Calculated properties

1. damiaoite (PtIn₂): DFT (r2SCAN) density 10.73 g/cm³, energy above competing phases -50 meV/atom, states at Fermi level 0.37 per eV per atom [observed: density = 10.94 g/cm³ (damiaoite, given as specific gravity)]